* orthorhombic Ba2SiO4 (space group Pnma), holes: HSE06+SOC Seebeck coefficient at 600 K (doping 1e+18 per cm³) 808 μV/K, Seebeck coefficient at 600 K (doping 1e+19 per cm³) 609 μV/K, Seebeck coefficient at 600 K (doping 1e+20 per cm³) 411 μV/K, Seebeck coefficient at 600 K (doping 1e+21 per cm³) 212 μV/K